Simulation summary

formula, space group, theory, volume per atom [A^3/atom]
PtNiAl4, No. 97, MACE-MPA-0 (machine-learned potential), 15.2